InGaZnO4 (amorphous, low density, 5.53 g/cm³), O atom (neighbours Ga at 1.82 Å (which has 4 O), Ga at 1.89 Å (3 O), In at 2.06 Å (5 O); 3.01 Å from the defect) at an O vacancy (charge 0; the missing O was bonded to 2 In, 1 Ga and 1 Zn; nearest metals Ga at 1.4 Å, Zn at 1.6 Å, In at 2.5 Å, In at 2.9 Å and Ga at 3.1 Å), 1 eV line broadening, absolute energy scale set by the measured peak of ZnO by r²SCAN with half a core hole (remark: such values missed their lab check; a learned potential made the glass) → leading-edge position of the O K-edge XAS at σ_abs = 0.25 Mb 532.43 eV, center of gravity of the O K-edge absorption from 528 to 548 eV 539.02 eV, O K-edge XAS peak position (only peak) 537.9 eV
amorphous In2O3, O atom (neighbours In at 2.01 Å (which has 5 O), In at 2.06 Å (5 O), In at 2.12 Å (6 O); 2.94 Å from the defect) at an O vacancy (charge +2; the missing O was bonded to 4 In; nearest metals In at 2.5 Å, In at 2.6 Å, In at 2.6 Å, In at 2.8 Å and In at 3.3 Å), 1 eV broadening, energy scale calibrated to ZnO's measured peak by r²SCAN with a full core hole (remark: such values missed their lab check; a learned potential made the glass) → leading-edge position of the O K-edge XAS at σ_abs = 0.25 Mb 531.45 eV, center of gravity of the O K-edge absorption from 528 to 548 eV 538.50 eV, 1st peak energy in O K-XANES (of 3 peaks) 533.6 eV, E_peak (O K-edge XAS, 2nd of 3 peaks) 537.4 eV, photon energy at the 3rd of 3 O K-edge absorption maxima 539.9 eV
amorphous In-Ga-Zn-O (In:Ga:Zn = 3:1:2), O atom (neighbours Zn at 1.98 Å (which has 4 O), In at 2.13 Å (6 O), In at 2.19 Å (6 O), In at 2.23 Å (5 O)), pristine structure from quench run 2, 1 eV line broadening, absolute energy scale set by the measured peak of ZnO by r²SCAN with a full core hole (remark: such values missed their lab check; a learned potential made the glass) → leading-edge position of the O K-edge XAS at σ_abs = 0.25 Mb 532.10 eV, center of gravity of the O K-edge absorption from 528 to 548 eV 538.21 eV, 1st peak energy in O K-XANES (of 4 peaks) 533.6 eV, E_peak (O K-edge XAS, 2nd of 4 peaks) 535.4 eV, photon energy at the 3rd of 4 O K-edge absorption maxima 537.0 eV, O K-edge NEXAFS peak position (4th of 4) 539.2 eV
amorphous In-Ga-Zn-O (In:Ga:Zn = 1:2:1), O atom (neighbours Ga at 1.84 Å (which has 4 O), Zn at 1.95 Å (4 O), Ga at 1.98 Å (5 O)), pristine structure from quench run 4, 1 eV line broadening, absolute energy scale set by the measured peak of ZnO by r²SCAN with a full core hole (remark: such values missed their lab check; a learned potential made the glass) → leading-edge position of the O K-edge XAS at σ_abs = 0.25 Mb 532.43 eV, center of gravity of the O K-edge absorption from 528 to 548 eV 538.71 eV, 1st peak energy in O K-XANES (of 4 peaks) 534.2 eV, E_peak (O K-edge XAS, 2nd of 4 peaks) 539.8 eV, photon energy at the 3rd of 4 O K-edge absorption maxima 542.5 eV, O K-edge NEXAFS peak position (4th of 4) 546.4 eV
amorphous indium zinc oxide with an atomic In:Zn ratio of 1:1, O atom (neighbours In at 2.02 Å (which has 4 O), In at 2.04 Å (5 O), In at 2.27 Å (6 O)), pristine structure from quench run 2, 1 eV line broadening, absolute energy scale set by the measured peak of ZnO by r²SCAN with half a core hole (remark: such values missed their lab check; a learned potential made the glass) → leading-edge position of the O K-edge XAS at σ_abs = 0.25 Mb 530.72 eV, center of gravity of the O K-edge absorption from 528 to 548 eV 538.22 eV, 1st peak energy in O K-XANES (of 4 peaks) 533.5 eV, E_peak (O K-edge XAS, 2nd of 4 peaks) 536.7 eV, photon energy at the 3rd of 4 O K-edge absorption maxima 539.0 eV, O K-edge NEXAFS peak position (4th of 4) 545.7 eV
amorphous In-Ga-Zn oxide (In:Ga:Zn = 5:1:6), O atom (of a hydroxyl; neighbours Zn at 2.06 Å (which has 4 O), Zn at 2.11 Å (4 O), In at 2.25 Å (6 O); H at 1.001 Å; 1.0 Å from the defect) at interstitial H (charge +1; as a hydroxyl; nearest metals Zn at 2.4 Å, Zn at 2.5 Å, In at 2.5 Å, Zn at 2.5 Å and Ga at 2.6 Å), 1 eV broadening, energy scale calibrated to ZnO's measured peak by LAK with a full core hole on r²SCAN geometries (remark: such values missed their lab check; a learned potential made the glass) → leading-edge position of the O K-edge XAS at σ_abs = 0.25 Mb 533.49 eV, center of gravity of the O K-edge absorption from 528 to 548 eV 539.39 eV, 1st peak energy in O K-XANES (of 2 peaks) 535.3 eV, E_peak (O K-edge XAS, 2nd of 2 peaks) 539.1 eV
amorphous In-Ga-Zn-O (In:Ga:Zn = 1:3:6), O atom (neighbours Ga at 1.85 Å (which has 4 O), Ga at 1.96 Å (4 O), Zn at 2.05 Å (4 O), Zn at 2.13 Å (5 O)), pristine structure from quench run 1, 1 eV line broadening, absolute energy scale set by the measured peak of ZnO by LAK with a full core hole on r²SCAN geometries (remark: such values missed their lab check; a learned potential made the glass) → leading-edge position of the O K-edge XAS at σ_abs = 0.25 Mb 532.76 eV, center of gravity of the O K-edge absorption from 528 to 548 eV 538.56 eV, O K-edge XAS peak position (only peak) 535.0 eV
amorphous In-Ga-Zn-O (In:Ga:Zn = 4:2:3), O atom (neighbours Ga at 1.87 Å (which has 4 O), In at 2.04 Å (5 O), In at 2.19 Å (6 O)), pristine structure from quench run 1, 1 eV line broadening, absolute energy scale set by the measured peak of ZnO by r²SCAN with half a core hole (remark: such values missed their lab check; a learned potential made the glass) → leading-edge position of the O K-edge XAS at σ_abs = 0.25 Mb 531.99 eV, center of gravity of the O K-edge absorption from 528 to 548 eV 538.75 eV, 1st peak energy in O K-XANES (of 3 peaks) 534.5 eV, E_peak (O K-edge XAS, 2nd of 3 peaks) 536.9 eV, photon energy at the 3rd of 3 O K-edge absorption maxima 538.6 eV
amorphous indium gallium oxide with an atomic In:Ga ratio of 1:1, O atom (neighbours Ga at 1.86 Å (which has 4 O), In at 2.12 Å (5 O), In at 2.24 Å (6 O), In at 2.59 Å (6 O)), pristine structure from quench run 2, 1 eV line broadening, absolute energy scale set by the measured peak of ZnO by r²SCAN with half a core hole (remark: such values missed their lab check; a learned potential made the glass) → leading-edge position of the O K-edge XAS at σ_abs = 0.25 Mb 531.88 eV, center of gravity of the O K-edge absorption from 528 to 548 eV 538.69 eV, 1st peak energy in O K-XANES (of 3 peaks) 533.3 eV, E_peak (O K-edge XAS, 2nd of 3 peaks) 537.4 eV, photon energy at the 3rd of 3 O K-edge absorption maxima 545.8 eV
amorphous In-Ga-Zn-O (In:Ga:Zn = 2:1:1), O atom (of a hydroxyl; neighbours Zn at 1.97 Å (which has 4 O), Zn at 2.02 Å (4 O), In at 2.24 Å (6 O); H at 1.006 Å; 1.01 Å from the defect) at interstitial H (charge +1; as a hydroxyl; nearest metals Zn at 2.2 Å, Ga at 2.4 Å, Zn at 2.4 Å, In at 2.6 Å and In at 2.8 Å), 1 eV line broadening, absolute energy scale set by the measured peak of ZnO by r²SCAN with a full core hole (remark: such values missed their lab check; a learned potential made the glass) → leading-edge position of the O K-edge XAS at σ_abs = 0.25 Mb 533.98 eV, center of gravity of the O K-edge absorption from 528 to 548 eV 539.40 eV, O K-edge XAS peak position (only peak) 539.3 eV
amorphous In-Ga-Zn-O (In:Ga:Zn = 2:1:2), O atom (neighbours Ga at 1.81 Å (which has 4 O), In at 2.01 Å (4 O), Zn at 2.02 Å (4 O); 1.88 Å from the defect) at an O vacancy (charge +2; the missing O was bonded to 2 In, 1 Ga and 1 Zn; nearest metals Ga at 2.1 Å, Zn at 2.4 Å, In at 2.4 Å, In at 2.6 Å and Ga at 3.2 Å), 1 eV line broadening, absolute energy scale set by the measured peak of ZnO by r²SCAN with a full core hole (remark: such values missed their lab check; a learned potential made the glass) → leading-edge position of the O K-edge XAS at σ_abs = 0.25 Mb 531.56 eV, center of gravity of the O K-edge absorption from 528 to 548 eV 538.71 eV, 1st peak energy in O K-XANES (of 4 peaks) 534.4 eV, E_peak (O K-edge XAS, 2nd of 4 peaks) 537.5 eV, photon energy at the 3rd of 4 O K-edge absorption maxima 539.3 eV, O K-edge NEXAFS peak position (4th of 4) 544.8 eV
amorphous indium gallium oxide with an atomic In:Ga ratio of 3:1, O atom (neighbours In at 2.14 Å (which has 6 O), In at 2.19 Å (6 O), In at 2.19 Å (6 O), In at 2.35 Å (6 O)), pristine structure from quench run 4, 1 eV line broadening, absolute energy scale set by the measured peak of ZnO by r²SCAN with half a core hole (remark: such values missed their lab check; a learned potential made the glass) → leading-edge position of the O K-edge XAS at σ_abs = 0.25 Mb 531.47 eV, center of gravity of the O K-edge absorption from 528 to 548 eV 538.29 eV, 1st peak energy in O K-XANES (of 3 peaks) 533.6 eV, E_peak (O K-edge XAS, 2nd of 3 peaks) 536.0 eV, photon energy at the 3rd of 3 O K-edge absorption maxima 538.5 eV
amorphous indium zinc oxide with an atomic In:Zn ratio of 1:3, O atom (of a hydroxyl; neighbours Zn at 1.98 Å (which has 4 O), Zn at 2.09 Å (4 O), Zn at 2.13 Å (5 O); H at 1.026 Å; 1.03 Å from the defect) at interstitial H (charge +1; as a hydroxyl; nearest metals Zn at 2.3 Å, Zn at 2.3 Å, Zn at 2.5 Å, Zn at 2.5 Å and In at 2.6 Å), 1 eV line broadening, absolute energy scale set by the measured peak of ZnO by r²SCAN with a full core hole (remark: such values missed their lab check; a learned potential made the glass) → leading-edge position of the O K-edge XAS at σ_abs = 0.25 Mb 533.46 eV, center of gravity of the O K-edge absorption from 528 to 548 eV 539.35 eV, O K-edge XAS peak position (only peak) 539.6 eV
non-crystalline Ga2O3, O atom (neighbours Ga at 1.87 Å (which has 4 O), Ga at 1.91 Å (4 O), Ga at 1.93 Å (5 O); 2.3 Å from the defect) at an O vacancy (charge +2; the missing O was bonded to 3 Ga; nearest metals Ga at 2.0 Å, Ga at 2.1 Å, Ga at 2.7 Å, Ga at 3.0 Å and Ga at 3.0 Å), 1 eV line broadening, absolute energy scale set by the measured peak of ZnO by r²SCAN with a full core hole (remark: such values missed their lab check; a learned potential made the glass) → leading-edge position of the O K-edge XAS at σ_abs = 0.25 Mb 533.03 eV, center of gravity of the O K-edge absorption from 528 to 548 eV 538.70 eV, 1st peak energy in O K-XANES (of 2 peaks) 534.3 eV, E_peak (O K-edge XAS, 2nd of 2 peaks) 537.3 eV
amorphous In-Ga-Zn-O (In:Ga:Zn = 10:1:1), O atom (neighbours In at 2.15 Å (which has 6 O), In at 2.22 Å (6 O), In at 2.26 Å (6 O), In at 2.34 Å (5 O); 3.87 Å from the defect) at an O vacancy (charge +2; the missing O was bonded to 3 In and 1 Zn; nearest metals In at 2.5 Å, In at 2.5 Å, In at 2.6 Å, Zn at 2.7 Å and In at 3.3 Å), 1 eV line broadening, absolute energy scale set by the measured peak of ZnO by r²SCAN with a full core hole (remark: such values missed their lab check; a learned potential made the glass) → leading-edge position of the O K-edge XAS at σ_abs = 0.25 Mb 531.58 eV, center of gravity of the O K-edge absorption from 528 to 548 eV 537.88 eV, 1st peak energy in O K-XANES (of 3 peaks) 533.3 eV, E_peak (O K-edge XAS, 2nd of 3 peaks) 538.0 eV, photon energy at the 3rd of 3 O K-edge absorption maxima 546.2 eV
amorphous In-Ga-Zn-O (In:Ga:Zn = 1:3:2), O atom (of a hydroxyl; neighbours Ga at 1.99 Å (which has 5 O), Ga at 2.00 Å (4 O), In at 2.44 Å (6 O); H at 0.970 Å; 0.97 Å from the defect) at interstitial H (charge +1; as a hydroxyl; nearest metals Ga at 2.5 Å, Ga at 2.6 Å, In at 2.9 Å, In at 3.3 Å and Zn at 3.5 Å), 1 eV line broadening, absolute energy scale set by the measured peak of ZnO by r²SCAN with a full core hole (remark: such values missed their lab check; a learned potential made the glass) → leading-edge position of the O K-edge XAS at σ_abs = 0.25 Mb 533.82 eV, center of gravity of the O K-edge absorption from 528 to 548 eV 539.38 eV, 1st peak energy in O K-XANES (of 2 peaks) 535.8 eV, E_peak (O K-edge XAS, 2nd of 2 peaks) 546.1 eV